LAK on r2SCAN geometries predicts that an O atom (bonded to 2 In and 2 Zn at 1.93 to 2.25 Å) in glassy InGaZnO4 (pristine, quenched model 7) (remark: such values missed their lab check; a learned potential made the glass) has a ¹⁷O quadrupolar coupling constant C_Q of 1.77 MHz.